B2GP-PLYP-D3(BJ)//ωB97X-D3(BJ) gives the gas-phase dissociation SeMe(NCO) → Se(NCO) + CH3 (remark: not checked against measurements) a ΔE_diss(0 K) of 2.53 eV.

r²SCAN predicts that the intrinsic stacking fault on (111) in a random zinc-blende InP0.25As0.75 alloy (without segregation) has a normal expansion of the fault of 0.02 Å.

RPBE predicts that NiAl(110)/α-quartz SiO₂(0001) CSL heterointerface (O-terminated SiO₂) with interstitial B (areal solute density 1/1.74 nm⁻², commensurate 15:8 surface cells, θ = 30°, ε(SiO₂) = 2.9%, 0.8%) (remark: not checked against measurements; an idealized interface, with no sites tried inside the SiO2; the partner has distorted) has an E_seg,min (bulk interstitial reference in NiAl, negative = bound) of -3.13 eV.

ωB97X-D3(BJ) gives gaseous Nb(NEt2) (name: (diethylamido)niobium) a vibrational zero-point energy of 3.774 eV.

LAK on r²SCAN geometries gives an O atom (bonded to 4 In; 2.82 Å from the defect) at interstitial H (charge -1; as H on metal; nearest metals In at 1.8 Å, Ga at 2.3 Å, Ga at 2.9 Å, In at 3.0 Å and Ga at 3.2 Å) in a-In-Ga-O (cation ratio In:Ga = 1:1) (remark: such values missed their lab check; a learned potential made the glass; usually not the lowest form at this charge; the sign means little, as η is near 1) an electric quadrupole coupling constant C_Q of the O-17 nucleus of -2.30 MHz.

PBEsol on HSE06 geometries predicts that substitutional palladium in Si-I (charge -1, spin 1/2, about C1 symmetry, nucleus: Si with 4 Si at 2.35 to 2.36 Å, 6.0 Å from the atom with the most spin) (remark: not the lowest state that a search found; the ground state is unsure) has a site spin magnetisation (Voronoi-cell integration) of 0.026 electrons.

HSE06 gives a near-interface Ga dangling bond with three N back-bonds at Al₂O₃/Al₀.₂₅Ga₀.₇₅N(0001) (0.9 Å into the Al0.25Ga0.75N from interface 1, the Ga face, (0001), of Al0.25Ga0.75N against Al2O3, total charge 0, reaction: Ga• + H2O → Ga-OH + H) (remark: one path at one site in one model; the released atom ends up bonded, not free; not checked against measurements) an apparent reaction barrier measured from the isolated neutral dangling bond and gaseous H₂O of 1.64 eV and a FS energy referenced to the separated reactants, neutral dangling bond and gas-phase H₂O of 1.21 eV.

ωB97M(2) with measured sublimation enthalpies and rev-vdW-DF2's formation energy of the solid gives the reaction TiCl4(g) + 9/2 SiH3Cl(g) → TiSi(s) + 3/2 SiHCl3(g) + 2 SiCl2(g) + 6 H2(g) (remark: the same calculation in ωB97M-V missed its lab check) a ΔH_rxn(298 K) of 2.06 eV.

PBEsol + Landauer transport gives bcc Mo asymmetric Σ27 35.4° (1 -4 1)/(-11 -4 5) grain boundary with interstitial C (stability rank 57 (of 67 sites, from the most stable down) by ML interatomic potential, 0.79 solute atoms per nm² of area) (remark: the same calculation in r2SCAN missed its lab check on pure metals' clean boundaries) a solute contribution to the specific grain boundary resistance of 0.033 fΩ m², a specific resistance of 0.941 fΩ m², an average reflection probability R for electrons incident from the (1 -4 1) grain of 54.6 %, an average reflection probability R for electrons incident from the (-11 -4 5) grain of 53.9 % and a G/A (Landauer) of 0.5763 ×10¹⁵ S/m².

HSE06 on r²SCAN geometries gives an O atom (bonded to 2 In and 2 Zn; 3.12 Å from the defect) at an O vacancy holding one H (charge +1; as H on metal; the missing O was bonded to 2 In and 1 Zn; nearest metals In at 2.0 Å, In at 2.1 Å, Zn at 2.2 Å, Zn at 3.1 Å and Ga at 3.2 Å) in amorphous InGaZnO4 of low density (5.24 g/cm³) (remark: such values missed their lab check; a learned potential made the glass) an electric quadrupole coupling constant C_Q of the O-17 nucleus of -2.22 MHz.

r²SCAN predicts that nitrogen in an interstitial position in β-Ga₂O₃ (space group C2/m) (charge +2, C1 symmetry, atom: the defect's N, with 2 O and 1 Ga as neighbours) has a largest eigenvalue of the on-site force-constant matrix (all other atoms held fixed) of 55.6 eV/Å², an on-site force constant along the intermediate principal axis (all other atoms fixed) of 31.6 eV/Å² and a minimum principal value of the onsite force-constant tensor Φii (all other atoms clamped) of 4.65 eV/Å².

rev-vdW-DF2//r²SCAN+rVV10 predicts that the reaction OH(surface) + 1/2 Cl2(g) → Cl(surface) + 1/2 O2(g) + 1/2 H2(g) on (0001)-oriented 4H-SiC bearing a single OH on every first-layer Si, following ligand exchange of OH for Cl at an areal density of 6.1 × 10¹⁴ cm⁻² (0.98 nm² surface cell) (remark: r2SCAN+rVV10 missed its lab check on metals; on the hexagonally stacked one of this polytype's two terraces; the starting surface has a lower form) has a mean reaction energy between zero coverage and this coverage of 2.01 eV.

transition-state theory on r²SCAN+rVV10 gives tris(dimethylamino)silane adsorbed on a full inhibitor layer of aniline (bound by aniline → C6H6N* + ½ H2; 1.9 per nm²) on clean Ru(0001) surface (1.57 nm² supercell) (remark: not checked against measurements; with estimated vibrations) a molecular desorption activation energy from the local Arrhenius slope at 250 °C of 0.87 eV, a log10(A_des / s⁻¹) for molecular desorption at 250 °C of 18.3, a log10 of the rate constant for non-dissociative desorption in s⁻¹ at 150 °C of 8.0, a log10 of the rate constant for non-dissociative desorption in s⁻¹ at 250 °C of 10.0 and a log10 of the rate constant for non-dissociative desorption in s⁻¹ at 350 °C of 11.3.

r²SCAN+rVV10 predicts that a Ge DB backed by three Ge atoms near the Ge(001)/GeO₂ interface (1.5 Å into the Ge from interface 2, total charge 0, reaction: Ge• + H2 → Ge-H + H) (remark: one path at one site in one model; the released atom ends up bonded, not free; the reactants have a lower arrangement; not checked against measurements) has an initial-state energy, EIS, with the lone neutral dangling bond and H₂ in the gas phase as the energy zero of 0.13 eV.

HSE06 gives the silicon self-interstitial in β-Si₃N₄ (charge -1, spin 1/2, about Cs symmetry, nucleus: Si with 1 N at 2.08 Å and 1 Si at 2.28 Å, part of the defect and with the most spin) a site spin magnetisation (Voronoi-cell integration) of 0.649 electrons, a local s-channel spin population (PAW-sphere projection) of 0.004 electrons, a p-projected spin magnetization within the atom's PAW sphere of 0.240 electrons and a d contribution to the site's PAW-sphere spin magnetisation of 0.002 electrons.

r²SCAN gives fluorine in an interstitial position in rhombohedral TiBaO₃ (remark: the guest may have taken a host atom's site) a minimum F–Ti interatomic distance in charge state +2 of 2.08 Å.